At the r²SCAN+rVV10 level, the (211) surface of Sn7Te8 (P4/mmm) shows a surface energy of 0.38 J/m2.

At the r²SCAN+rVV10 level, the (101) Mg$_5$TeSe$_3$S surface (Cm) shows a surface energy of 0.52 J/m2.

At the r2SCAN level, the (001) TaW$_3$B$_4$ surface (Imm2) shows a surface energy of 2.90 J/m2.

According to r2SCAN, the (0001) surface of Mg9W12(OH)2S24Br16 (P3) (another cut) (remark: may be polar) has a surface energy of 0.04 J/m2.

According to r2SCAN, the (100) CsHfVO$_5$ surface (Pna2$_1$) has a surface energy of 0.91 J/m2.

According to r2SCAN, the (001) surface of VSeS (Imma) (remark: perhaps lowered by a distortion) has a surface energy of 0.17 J/m2.

According to r2SCAN, the (011) surface of Zr3Pt2CuIn2Sb (Amm2) has a surface energy of 1.24 J/m2.

At the r2SCAN level, the (010) surface of NaRh2H7 (Cmmm) shows a surface energy of 0.61 J/m2.

At the r2SCAN level, the (310) surface of Bi2W2O9 (Pbcn) shows a surface energy of 0.62 J/m2.

At the r2SCAN level, the (110) ZrRuPo surface (F-43m) shows a surface energy of 1.22 J/m2.

At the r²SCAN+rVV10 level, the (110) RaSnAs$_2$ surface (I4/mcm) shows a surface energy of 0.58 J/m2.

According to r2SCAN, the (211) Mg$_4$Ir$_7$As$_6$ surface (Im-3m) has a surface energy of 1.10 J/m2.